We ran r²SCAN on ordered Y₂ZnIn₀.₅Al₀.₅ (R3̄m, #166) and found that its CIE L* is 79, its a* value is 0.00, its yellowness (b*) is 0.00 and its C*_ab is 0.00.

We ran r2SCAN shifted to the HSE06 gap on Rb₂Pt₃US₆ (Fmmm, #69) and found that its calculated E_onset − E_g is 0.06 eV, its photon energy at which the direct absorption coefficient reaches 10 μm⁻¹ is 3.36 eV, its direct absorption coefficient at 589 nm is 0.00 per μm and its ideal solar cell efficiency for a 0.5 μm thick absorber with direct absorption only is 14.7 %.

We ran r2SCAN+rVV10 on C₆H₁₆N₂O₁₀Te₂V₂ (P1̄, #2) and found that its dE_g/dP is -40.9 meV/GPa, its calculated ∂E_g/∂(ln V) is 1.08 eV, its calculated direct band gap deformation potential ∂E_g,dir/∂ln V is 0.95 eV and its bulk modulus under hydrostatic loading is 26.3 GPa.

When K₂NpTe₃ (C2/m, #12) is calculated with r2SCAN+rVV10, the first-neighbor distance r(Np–Te) is 3.08 Å and the first-neighbor distance r(K–Te) is 3.35 Å.